Simulation summary

We ran r2SCAN shifted to the HSE06 gap on monoclinic MnZrS₃ (P2₁/m, #11) and found that its calculated onset energy in excess of the band gap Eg is 0.21 eV, its threshold energy for direct absorption of 10 per micrometer is 2.20 eV, its direct contribution to the absorption coefficient at 589 nm is 7.3 per μm and its ideal solar cell efficiency for a 0.5 μm thick absorber with direct absorption only is 27.5 %.
When monoclinic Na₅Co₂O₅ (C2/c, #15) is calculated with r2SCAN+U, the per-atom electron population of the occupied Co(3d) states is 7.0, the barycentre of the filled part of the Co 3d band referenced to the valence band edge Ev is -3.58 eV, the per-atom electron population of the occupied O(2p) states is 5.2 and the barycentre of the filled part of the O 2p band referenced to the valence band edge Ev is -2.30 eV.